| Crystal | Case | Method | Remark | Ga 2p core-level binding energy shift relative to substitutional Ga on the Mg site in charge state +1 [eV] |
|---|---|---|---|---|
| rock-salt magnesium monoxide | V_O–Ga_Mg, charge +1, atom: Ga with 5 O at 2.13 to 2.22 Å, part of the defect | PBEsol ΔSCF on r²SCAN geometries | such values missed their lab check, which had only other elements | -0.58 |